compound	space group	system	functional	mean density of states in a window of roughly ±0.4 eV centred on EF [states/eV per atom]	electron spin polarization in an energy window around EF [%]	net spin magnetisation per cell [Bohr magnetons]	highest spin moment of any atom [Bohr magnetons]
MnAu2Al intermetallic	P6_3/mmc, hexagonal	neutral aluminum vacancy (V_Al), 32-atom cell	DFT (PBEsol)	0.397	-13.43	33.74	4.124